bulk LaCl3 (P63/m), etch reaction LaCl3(s) + CH3OH(g) → LaCl2(OCH3)(g) + HCl(g) / rev-vdW-DF2//r2SCAN+rVV10 (remark: only r2SCAN+rVV10 has a lab check's verdict) / ΔE_rxn per atom removed (overall reaction): 3.52 eV
Cu₂O(s) (Pn-3m), etch reaction 1/2 Cu2O(s) + HCl(g) + PMe3(g) → CuCl(PMe3)(g) + 0.5 H2O(g) / RPBE//r2SCAN+rVV10 (remark: only r2SCAN+rVV10 has a lab check's verdict) / ΔE_rxn per atom removed (overall reaction): -1.23 eV
β-ZrF₄(100) decorated with a single ZrF₄ unit, reaction Zr* + 4 F* + 3 H2(g) → ZrH3F(g) + 3 HF(g) at the added Zr atom (originally bonded to 6 F), 1.54 nm² supercell / HSE06-D3(BJ)//r2SCAN+rVV10 (remark: r2SCAN+rVV10 missed its lab check on which materials etch) / ΔE_rxn per atom removed (overall reaction): 8.18 eV
fivefold site of GaF₃(011̄2), reaction Ga* + 3 F* + 3 H2O(g) → Ga vacancy + Ga(OH)3(g) + 3 HF(g) at a top Ga atom (originally bonded to 5 F), 2.01 nm² supercell / r2SCAN+rVV10 (remark: this method missed its lab check on which materials etch) / ΔE_rxn per atom removed (overall reaction): 5.44 eV